| Compound | Space group | Case | Functional | Result |
|---|---|---|---|---|
| (1 1 0) cubic lithium copper silicide LiCu<sub>2</sub>Si surface | Fm-3m | 6.0 Å slab | optB88-vdW | theoretical VBM–CBM gap 0.00 eV |
| MnAl6 | Cmcm | Au substituting for Al (site 1 of 3), 1 in 24 | r2SCAN meta-GGA | near-Fermi-level density of states (DOS, window half-width ≈ 0.4 eV) 0.390 states/eV per atom |